First-principles data

| Compound | Space group | Method | Result |
|---|---|---|---|
| PON | P1 | DFT (r2SCAN) | mean Bader charge on phosphorus atoms 3.79 e; mean Bader charge on oxygen atoms -1.60 e; mean Bader charge on nitrogen atoms -2.19 e |
| Mg2Al2Po5 | P-3m1 | r2SCAN+rVV10 | mean Bader charge on magnesium atoms 1.60 e; mean Bader charge on aluminum atoms 1.72 e; mean Bader charge on polonium atoms -1.33 e |
| CaV2O4 | C2221 | r2SCAN+U | mean Bader charge on calcium atoms 1.56 e; mean Bader charge on vanadium atoms 1.91 e; mean Bader charge on oxygen atoms -1.34 e |
| CsGdCdTe3 | Cmcm | r2SCAN+rVV10 | mean Bader charge on cesium atoms 0.79 e; mean Bader charge on gadolinium atoms 1.77 e; mean Bader charge on cadmium atoms 0.48 e; mean Bader charge on tellurium atoms -1.01 e |